DFT results

NiAl [Pm-3m, #221], free-standing (111) slab, 1.07 nm thick,, thickness 13 atomic layers, two Al-terminated surfaces, plus an ordered top-side Cl adlayer, areal density 7.1 at./nm², T = 300 K, I ∥ [10-1] by r2SCAN meta-GGA (remark: not checked against measurements) → ballistic conductance per width (Fermi level shifted by -0.2 eV) 10.4 G₀/nm, ballistic conductance per width (Fermi level shifted by -0.1 eV) 8.78 G₀/nm, ballistic conductance per width (Fermi level shifted by +0.1 eV) 10.2 G₀/nm, ballistic conductance per width (Fermi level shifted by +0.2 eV) 9.61 G₀/nm
gaseous Mo(SiH3)F5, name: pentafluoro(silyl)molybdenum by PBE0-D3(BJ)//ωB97X-D3(BJ) (remark: not checked against measurements) → vertical ionization energy 10.54 eV, adiabatic ionization energy (the cation is rearranged) 6.81 eV, vertical electron affinity 2.79 eV, adiabatic electron affinity 3.54 eV, anion vertical detachment energy 4.24 eV
N on O's site with added H near the interface of amorphous Al2O3 on amorphous InGaZnO4, 2.7 Å into the amorphous InGaZnO4 from interface 2 by r2SCAN meta-GGA (remark: one site in one model; a metastable level in HSE06; the glass itself may hold the carrier; includes a wider rearrangement of the stack; an unsure charge correction; its depth differs with its charge; the same calculation in HSE06 missed its lab check) → transition level above valence band of amorphous InGaZnO4 (+3/+2) 1.27 eV
fluorosilicate glass (SiOF) with 7% F (modelled as Si36F8O68), one Ar atom, at one cell's bottleneck, centred 2.44 Å from the nearest atom of the undisturbed glass, closest contact Ar to F 2.76 Å, at the transition state by r²SCAN+rVV10 (remark: the glass is a bond-switching model) → harmonic wavenumber of the guest with the glass held still (highest mode) 180 cm-1, harmonic wavenumber of the guest with the glass held still (2nd highest mode) 130 cm-1
isolated C⁰–Ba⁰ atom pair, lowest-lying state found, central collision (b = 0), energy in the centre-of-mass frame by scalar-relativistic ωB97M-V (remark: not checked against measurements) → distance of closest approach (at 1 eV) 1.622 Å, distance of closest approach (at 3 eV) 1.526 Å, distance of closest approach (at 10 eV) 1.352 Å, distance of closest approach (at 30 eV) 1.150 Å, distance of closest approach (at 100 eV) 0.900 Å, distance of closest approach (at 300 eV) 0.658 Å
Ta [Im-3m], free-standing 0.49 nm diameter [111] nanowire, 3 atoms per repeat by RPBE on rescaled r²SCAN geometries (remark: functionals differ widely on its moments) → density of states at the Fermi level 1.77 states/(eV atom)
glassy InGaZnO4, Zn atom (bonded to 5 O; 2.73 Å from the defect) at an O vacancy holding one H (charge +1; as H on metal; the missing O was bonded to 1 In and 2 Ga; nearest metals Ga at 1.9 Å, Ga at 2.1 Å, In at 2.3 Å, Zn at 2.8 Å and Zn at 3.1 Å) by r2SCAN meta-GGA (remark: not checked against measurements; a learned potential made the glass; includes a lasting rearrangement of the glass; without the cell's charged background, about 0.2 eV higher per unit of positive charge; with the core hole its sign may differ) → initial-state Zn 1s binding-energy shift (relative to its element's mean in the defect-free film) -0.24 eV, initial-state Zn 1s binding-energy shift (relative to the same atom without the defect) -0.09 eV
one oxygen atom introduced into the amorphous Ta50Si20N30 structure, individual cell, highest-lying saddle on the easiest path for long-range transport, Ta at 1.96, 1.96, 1.97 Å, zero-point vibrational energy omitted by PBEsol on rescaled r²SCAN geometries (remark: not checked against measurements; for H in metallic glasses such barriers are mostly above the measured ones; a learned potential made the glass) → activation energy of permeation (per atom, from triplet O2 gas) -0.98 eV
rutile-structured TiO2 with Ti-site co-substitution of 1 Be and 2 Sb per 8-f.u. supercell, lowest-energy arrangement identified, zero stress, space group P1, ideal rutile cell setting with a ≤ b by DFT-LDA (remark: not checked against measurements; the rutile cell is partly reconstructed) → lattice constant a 4.563 Å, lattice constant b 4.681 Å, lattice constant c 2.933 Å, volume per formula unit 31.32 Å³, largest deviation of a cell angle from 90° 0.4 degrees
the gas-phase dissociation SiF2(NHtBu) → SiF(NHtBu) + F by ωB97M-V//ωB97X-D3(BJ) (remark: not checked against measurements) → bond dissociation energy at 0 K 4.36 eV
ferroelectric LiNbO3 [R3c], Mg on Nb's site, in the growth that favours it most, with chemical potentials relative to the elements of -4.92 eV for Mg and -7.72 eV for Nb by r²SCAN with HSE06 band edges (remark: not checked against measurements) → formation energy with Fermi level in mid gap 2.00 eV
diamond cubic Si, Li–O complex (Li_i–O_i), lowest-energy configuration for each charge state by r2SCAN meta-GGA → relaxation volume (charge +1, Fermi level at the valence band top) 17.7 Å³, relaxation volume (charge +1, Fermi level at the conduction band bottom) 14.9 Å³, slope of the formation energy with tensile biaxial strain in the (001) plane (charge +1, Fermi level at the valence band top) -136 meV/%, slope of the formation energy with tensile strain under uniaxial stress along [110] (charge +1, Fermi level at the valence band top, minimum over orientations) -115 meV/%, slope of the formation energy with tensile strain under uniaxial stress along [110] (charge +1, Fermi level at the valence band top, maximum over orientations) -12 meV/%
amorphous In-Ga-Zn-O (In:Ga:Zn = 1:1:4), Zn atom (bonded to 4 O; to 5 O without the defect; 2.56 Å from the defect) at an O vacancy (charge +2; the missing O was bonded to 1 Ga and 3 Zn; nearest metals Zn at 2.2 Å, Zn at 2.4 Å, Ga at 2.4 Å, Zn at 2.6 Å and Ga at 3.1 Å) by r2SCAN meta-GGA (remark: not checked against measurements; a learned potential made the glass; without the cell's charged background, about 0.2 eV higher per unit of positive charge; with the core hole its sign may differ) → initial-state Zn 1s binding-energy shift (relative to its element's mean in the defect-free film) 0.41 eV, initial-state Zn 1s binding-energy shift (relative to the same atom without the defect) 0.31 eV
gas-phase dissociative ionization e⁻ + Ge(SMe)4 → Ge(SMe)3 + SMe⁺ + 2 e⁻ by B2GP-PLYP-D3(BJ)//ωB97X-D3(BJ) (remark: not checked against measurements) → thermochemical threshold energy at 0 K 12.27 eV
the gas-phase dissociative electron attachment e⁻ + AsHMe → AsH⁻ + CH3 by CCSD(T)//ωB97X-D3(BJ) (remark: not checked against measurements) → thermochemical threshold energy at 0 K 1.41 eV
C [Fd-3m, #227], C–C complex (C_i–C_i), charge +1, spin 1/2, about C2h symmetry, nucleus: C with 4 C at 1.51 to 1.55 Å, 2.13 Å from the atom with the most spin, mean of 4 alike by DD-PBE0 on HSE06 geometries → isotropic ¹³C hyperfine coupling a 31.3 MHz, axial ¹³C hyperfine coupling b (A∥ = a + 2b) 4.11 MHz, net spin on the atom (in its Voronoi cell) 0.030 electrons
aqueous equilibrium [NiCl3(H2O)3]⁻ ⇌ [NiCl3(OH)(H2O)]²⁻ + H2O + H⁺ by ωB97M-V/SMD//B3LYP-D4 with no outer waters and a literature proton hydration energy (remark: this method missed its lab check; the method's mean absolute error on like measurements is 4.1 log units; a species may have a lower form) → pKa at 25 °C 15.0, standard Gibbs energy of reaction at 25 °C 85.6 kJ/mol
Si4O5N2 with an amorphous structure, one CH4 molecule, at the bottleneck of one simulation cell, within a ring of 8 Si, 3 N and 5 O, centered 1.9 Å from the nearest atom of the unperturbed glass, shortest contact H···O 2.10 Å by r²SCAN+rVV10 (remark: not checked against measurements; a learned potential made the glass) → barrier to permeation (highest point of the easiest path through the glass, relative to the free gas) 1.61 eV, barrier to diffusion (highest point of the easiest path through the glass, relative to the lowest site) 1.71 eV, zero-point correction to the barrier to permeation 0.14 eV
m-HfO2, C–C complex (CO–CO), charge 0, on the O site with 4 Hf at 2.14 to 2.25 Å and the O site with 3 Hf at 2.04 to 2.14 Å, atom: C with 1 C at 1.39 Å and 3 Hf at 2.16 to 2.39 Å, part of the defect by r2SCAN meta-GGA → Bader charge of C (ground state) -0.92 e
amorphous Si3N4 slab bearing 4.3 NH2 and 4.3 NH per square nanometer of surface, etch step (*N)3Si(NH2) + HF(g) + H2O(g) → (*N)3SiF + H2O(g) + NH3(g) (HF replacing NH2, with H2O as the proton's relay), four-coordinate Si site, Si-N = 1.73/1.73/1.79/1.79 Å in the initial state, 1.73 Å bond dissociates, 1.16 nm² periodic cell by RPBE//r²SCAN+rVV10 (remark: r2SCAN+rVV10 missed its lab check on barriers; a higher saddle may lie on the way; its edge-sharing tetrahedra may be unusually reactive; one patch of a glass that a learned potential made; one site of one small amorphous model; the saddle covers only a later part of the step; the surface is metastable, as it has a lower form) → activation barrier (from the adsorbed state) 1.21 eV, transition-state energy (relative to the separated reactants) 0.20 eV
SiOCN glass (H atomic fraction 11%, model stoichiometry Si40O40N18C10H14), reaction Si-O + NH3 → Si-NH2 + H-O of one molecule with one Si-O bond, at one 1.68 Å bond picked for a low transition state, with the attacked Si bonded to 2 O, 1 N and 1 C, and the leaving O to 2 Si at an angle of 153° to the bond, with the molecule beside it, before it reacts by r²SCAN+rVV10 (remark: the glass is a bond-switching model; other bonds change too) → distance from the attacked Si to the leaving O 1.69 Å, distance from the attacked Si to the molecule's N 3.13 Å, distance from the molecule's N to the transferred H 1.02 Å, distance from the leaving O to the transferred H 2.38 Å
fluorinated α-Al2O3(0001), with 15.3 F per nm², ligand transfer F* + AlCl(CH3)2 → Cl* + AlF(CH3)2, which hands Cl to a top Al atom (originally bonded to 3 O and 3 F), 1.37 nm² cell by RPBE//r²SCAN+rVV10 (remark: not checked against measurements) → adsorption energy before reaction (negative if bound) 0.23 eV, reaction energy (from the separated reactants to the separated products, in the surface's lowest form found) 1.09 eV
PF2O on the (0001) surface of cobalt by r²SCAN+rVV10//rev-vdW-DF2 (remark: the same calculation in rev-vdW-DF2 missed its lab check) → formation energy (against H2O(g), PH3(g), HF(g) and H2(g)) -3.13 eV
cyclo[CH2CH2CH2CH2CH2CH2] adsorbed on Ni(111) by detailed balance with unit sticking on rev-vdW-DF2 (remark: this method missed its lab check on binding energies) → log10 of the desorption rate constant in s⁻¹ (200 °C) 9.0, log10 of the desorption rate constant in s⁻¹ (300 °C) 10.1, log10 of the desorption rate constant in s⁻¹ (400 °C) 10.8
wurtzite Al0.67Sc0.33N with B on 16.7% of the cation sites, stress-free, one quasi-random Al24Sc16B8N48 cell, single domain by r2SCAN meta-GGA (remark: not checked against measurements) → elastic constant C11 289 GPa, elastic constant C12 150 GPa, elastic constant C13 121 GPa, elastic constant C33 207 GPa, elastic constant C44 96 GPa
gaseous WBr2, name: tungsten dibromide by binary-encounter-Bethe (BEB) theory on Hartree-Fock orbitals with an ωB97M-V threshold (remark: not checked against measurements; Hartree-Fock's electronic state may differ from DFT's) → electron-impact ionization rate coefficient (Maxwellian electrons, kT = 2 eV) 5e-16 m³/s, electron-impact ionization rate coefficient (Maxwellian electrons, kT = 3 eV) 3.8e-15 m³/s, electron-impact ionization rate coefficient (Maxwellian electrons, kT = 5 eV) 2.3e-14 m³/s, electron-impact ionization rate coefficient (Maxwellian electrons, kT = 10 eV) 1.1e-13 m³/s
attack of aqueous F⁻ that breaks the Si–Si bond of the SiGe cluster model SiH(GeH3)(SiH3)-SiH3, 3 extra explicit H2O, [etchant] = 1 M, associative pathway by ωB97M-V/SMD//B3LYP-D4 (remark: this method missed its lab check; no saddle was found, so a constrained structure stands in for it) → electronic energy of the second transition state relative to the separated reactants (Si-Si breaks) 48.2 kJ/mol
single Ru atom on freestanding monolayer 1H-WSe2 with one W and its six coordinating Se atoms removed by r²SCAN+rVV10 (remark: this method missed its lab check; the empty opening is metastable) → binding energy (at its deepest site, against the free atom, positive if bound) 6.75 eV, energy relative to bulk Ru (at its deepest site) -0.08 eV, energy relative to an adatom on the pristine sheet (at its deepest site) -4.58 eV
a-SiO2 with 4.1 OH/nm², etch step (*O)3Si(OH) + HF(g) + MeOH(g) → (*O)3SiF + CH3OH(g) + H2O(g) (HF replacing OH, with MeOH as the proton's relay), initial first coordination shell of one Si: four O neighbors at 1.59, 1.61, 1.64, 1.65 Å, in-plane cell area 1.45 nm² by rev-vdW-DF2//r²SCAN+rVV10 (remark: not checked against measurements; a better way to the gas may need less; one patch of a glass that a learned potential made; one site of one small amorphous model; the surface is metastable, as it has a lower form) → desorption energy of both gaseous products 0.78 eV
the reaction Hf(N(CH3)2)2* → Hf(N(CH3)2)* + N(CH3)2* on Si-terminated HfSi(210) (axes b < c < a) by optB88-vdW//rev-vdW-DF2 (remark: this method puts whole depositions too far uphill) → reaction energy (each species adsorbed separately) 1.05 eV
the reaction MoO2Br2* + Zn* → MoO2Br* + ZnBr* on Mo(110) precovered with 14.3 Zn per nm², 1.12 nm² cell by harmonic transition-state theory on RPBE//rev-vdW-DF2 (remark: the barrier may be too low, as DFT didn't follow the whole path; DFT didn't follow the whole path; may be too fast, as any rise to the separated fragments isn't counted) → log10 of the forward rate constant in s⁻¹ (200 °C, per site at unit coverages) 12.2, log10 of the forward rate constant in s⁻¹ (300 °C, per site at unit coverages) 12.3, log10 of the forward rate constant in s⁻¹ (400 °C, per site at unit coverages) 12.4
isolated Ga⁰–Ru⁰ atom pair, for the lowest-energy unrestricted determinant found by scalar-relativistic PBE0 (remark: unlike r2SCAN's) → net number of unpaired spins (2 Å apart) 3